First-principles data

According to DFT (PBEsol), AgIn in No. 11 has a density of states within about 0.2 eV of the Fermi level of 0.305 states/eV per atom, a mean Fermi velocity of 10.78 10⁵ m/s, a Drude plasma energy (mean over directions) of 7.651 eV and a resistivity times mean free path, ρλ (mean over directions) of 10.45 10⁻¹⁶ Ω m².

At the DFT-LDA level, Ti₄SiO in No. 10 shows a density of states within about 0.2 eV of the Fermi level of 0.959 states/eV per atom.

According to MS2, NbIrGa in P-62m has a density of states within about 0.2 eV of the Fermi level of 0.365 states/eV per atom.

At the WC level, Ti₃Co in No. 71 (+4.5% shear strain between [100] and [001]) shows a density of states within about 0.2 eV of the Fermi level of 1.202 states/eV per atom, a mean Fermi velocity of 2.397 10⁵ m/s, an energy relative to the unstrained cell of 6.192 meV/atom and a shear stress of 2.992 GPa.

At the LDA (VWN) level, Re₃SnGe₂ in No. 191 (on the lattice of Mn3SnGe2) shows a density of states within about 0.2 eV of the Fermi level of 0.760 states/eV per atom.

At the HSE06 hybrid DFT level, ScRuP in No. 189 shows a density of states within about 0.2 eV of the Fermi level of 0.223 states/eV per atom.

According to BLYP, LaV₂CoIr in No. 63 (on the lattice of LaTi2CoIr) has a density of states within about 0.2 eV of the Fermi level of 0.854 states/eV per atom.

At the OFR2 level, YCoAl₅ in No. 123 shows a density of states within about 0.2 eV of the Fermi level of 0.271 states/eV per atom.